Compound & Symmetry & Case & Functional & Remark & Result & observed \\
\hline
TaSe2 (tantalum(IV) selenide) & - & Cl(Se) defect in a sheet, 12.5% Cl & r²SCAN & doubtful & work function 5.36 eV & - \\
FeCoSi4 & C2/m & (001) surface, 6.4 Å film & GGA-PBEsol & doubtful: the reference from which the result counts may be unsound & surface energy 2.28 J/m² & - \\
cubic ThSc3As4 & Pm-3m & - & r²SCAN & - & density of states within about 0.4 eV of the Fermi level 0.275 states/eV per atom & - \\
β-brass (CuZn) & Pm-3m & (110) surface, 12.5 Å film & LDA & doubtful & density of states within about 0.2 eV of the Fermi level 0.327 states/eV per atom & - \\
cubic Si4Ge3C & P-43m & - & GGA-PBE & - & density 3.821 g/cm³; mean distance to the nearest neighbour 2.169 Å; lattice constant a 5.298 Å; mean distance from C to its 4 nearest neighbours 2.035 Å; mean distance from Ge to its 4 nearest neighbours 2.393 Å & - \\
monoclinic LuTaO4 (lutetium orthotantalate) & P2/c & Ti(Ta) defect, 1 in 4 & GGA-PBE & - & substitution energy 2.40 eV & - \\
In3AlSb3P & Pmm2 & - & MACE-MPA-0 (machine-learned potential) & - & formation energy -0.15 eV per atom & - \\
CaF2-type nickel disilicide & - & (110) surface, 9.5 Å film & r²SCAN & doubtful: it includes the strain energy of another functional's geometry & surface energy 1.27 J/m² & - \\
monoclinic ordered HfTa0.5Nb0.5C2 & P2/m & neutral Hf(Nb) defect, 32-atom cell, from the pure elements & MACE-MPA-0 (machine-learned potential) & - & formation energy -0.87 eV & - \\
zinc-blende aluminium nitride & - & - & HSEsol & - & calculated band gap 4.49 eV & band gap = 5.34 eV (zincblende) \\
Cd3Hg2S5 & R3m & neutral S-on-Hg antisite (site 1 of 2), 30-atom cell, from the pure elements & MACE-MPA-0 (machine-learned potential) & - & formation energy 1.94 eV & - \\
LuInO3 & C2/m & (100) surface, 5.8 Å film & GGA-PBE & - & mean distance to the nearest neighbour 2.148 Å; distance between the film's outermost nuclei 4.395 Å; shortest distance between two atoms 2.146 Å & - \\
trigonal ordered In0.5Al0.5N & P3m1 & (11-20) surface, 6.6 Å film & GGA-PBEsol & - & ionization potential 5.50 eV & - \\
ordered Ga0.5Al0.5N & - & (11-20)-cut slab, about 8 Å thick & HSE06@PBE & - & calculated band gap 3.43 eV & - \\
monoclinic Bi3SbTe6 & Cm & - & PET-MAD-S 1.6+D3(BJ) (machine-learned potential) & - & formation energy -0.26 eV per atom & - \\
hexagonal WSTe & P6_3mc & 2D sheet, 1 layer & GGA-PBE & doubtful & electron affinity 2.92 eV & - \\
trigonal Ga2AlAs2Sb & P3m1 & neutral Al(i) defect, 24-atom cell, from the pure elements & PBEsol+D3(BJ) & doubtful: it includes the strain energy of another functional's geometry & formation energy 1.53 eV & - \\
SiO2 & Fddd & neutral Si vacancy, 36-atom cell & GGA-PBEsol & - & mean outward shift of the defect site's first shell of neighbours -0.183 Å; largest shift of a host atom 0.772 Å & - \\
HfZr3CN3 & I4mm & - & PET-OMAD-S (machine-learned potential) & - & elastic constant C44 115.9 GPa; Poisson's ratio (Hill average) 0.242 & - \\
orthorhombic ordered Ga0.2Al0.8Sb & Imm2 & - & GGA-PBEsol & - & hole mass (harmonic mean over directions) 0.145 m_e & - \\
orthorhombic MoReS2Te2 & Imm2 & Sb(S) defect (next to 2 Mo and 1 Re), 25% Sb & r²SCAN & - & lattice constant a 7.074 Å; lattice constant b 7.408 Å; lattice constant c 10.38 Å; mean distance from the doped site to its 3 nearest neighbours 2.670 Å; change in volume per atom 2.146 % & - \\
cubic Pt3Rh & Pm-3m & - & revPBE & doubtful: the average over energy may be far from the value at the Fermi level itself, and can even change the other way & density of states within about 0.4 eV of the Fermi level 1.574 states/eV per atom & - \\
cubic Mg2AgZn & Fm-3m & (110) surface, 7.0 Å film & r²SCAN & - & density of states within about 0.2 eV of the Fermi level 0.380 states/eV per atom & - \\
wurtzite magnesium monoxide & - & (10-10) surface, 8.6 Å film & LAK & doubtful: it includes the strain energy of another functional's geometry & surface energy 1.52 J/m² & MgO (Fm-3m): mean surface energy = 1 J/m² (298 K, in vacuum) \\
monoclinic YGaAl2N4 & C2/m & (010) surface, 7.7 Å film & r²SCAN & doubtful: the gap is so narrow that the bands may be crossed or inverted & calculated band gap 0.10 eV & - \\
monoclinic Ga5As4Bi & Cm & P(As) defect (site 2 of 2), 1 in 12 & r²SCAN & doubtful: it includes the strain energy of another functional's geometry & substitution energy 0.01 eV & - \\
tetragonal Zr2AlAsTe2 & P-4m2 & Ga(Al) defect, 1 in 4 & rSCAN & - & density of states within about 0.4 eV of the Fermi level 0.200 states/eV per atom & - \\
Bi3SbSe4Te2 & - & 2D sheet & GGA-PBE & - & formation energy -0.27 eV per atom & - \\
cubic ZrPtSi & F-43m & (110) surface, 10.7 Å film & SCAN & doubtful: the gap is so narrow that the bands may be crossed or inverted & calculated smallest direct gap 0.221 eV & - \\
orthorhombic ordered PtGe0.5Si0.5 & Pmc2_1 & - & PET-MAD-S 1.6 (machine-learned potential) & without LO-TO splitting & highest zone-center phonon frequency 360 cm⁻¹ & - \\
hexagonal ordered W0.5Mo0.5S2 & P-6m2 & Bi(Mo) defect, 1 in 4 & PBE+D3(BJ) & doubtful & net spin moment of the cell 0.080 μB; largest spin moment on one atom 0.018 μB & - \\
trigonal VMoSTe3 & P3m1 & I(Te) defect (site 2 of 3), 1 in 12 & LDA & - & density of states within about 0.4 eV of the Fermi level 0.417 states/eV per atom; spin polarisation near the Fermi level -20.85 %; net spin moment of the cell 2.665 μB; largest spin moment on one atom 0.625 μB & - \\